DFT results

When Pt(001)/α-cristobalite-structured SiO$_{2}$(111) is calculated with r²SCAN+rVV10, the film–substrate separation is 2.85 angstrom. We ran r²SCAN+rVV10 on AgCuZnSnTe$_{4}$ (I-4) and found that its largest phonon band gap is 8 cm⁻¹. When Sb replacing Bi (Sb$_{Bi}$) in BiF$_{5}$ (I4/m) (equilibrated with the crystal's decomposition phases) is calculated with r²SCAN+rVV10 with HSE06 band edges, the formation energy (charge +1, Fermi level at VBM) is -1.18 eV and the formation energy (charge 0, Fermi level at VBM) is 0.25 eV. When SrPtGe2Si (I4mm) is calculated with r2SCAN, the zz component of the Pt electric-field-gradient tensor in its principal axis system is -11.3 ×10²¹ V/m² and the η$_{Q}$(Pt) is 0.00. When LaY$_{2}$Bi$_{2}$ (P4/mbm) is calculated with r²SCAN+rVV10, the Bi 6s orbital occupancy per atom is 1.6, the centroid of the occupied Bi 6s PDOS (E$_{F}$ = 0) is -11.23 eV, the Bi 6p orbital occupancy per atom is 3.7 and the centroid of the occupied Bi 6p PDOS (E$_{F}$ = 0) is -2.84 eV. We ran r2SCAN on Zr$_{2}$MnIn (Pmma) and found that its energy above the hull (EAH) is 104 meV per atom, its D(E$_{F}$) is 0.35 per eV per atom and its Sommerfeld parameter γ from the bare DOS at E$_{F}$ is 3.32 mJ/(mol K²). When the (123) surface of Tl2Fe3S4 (Ibam) (ending in 2 Fe over Fe, from the bulk band edges) is calculated with HSE06, the valence band maximum below the vacuum level is 5.03 eV. We ran r²SCAN+SOC on Ti2CrMnIr2Al2 (P-4m2) and found that its magneto-crystalline anisotropy energy density K$_{MCA}$ is 0.015 MJ/m³ and its magnetocrystalline anisotropy energy is 0.010 meV per magnetic atom.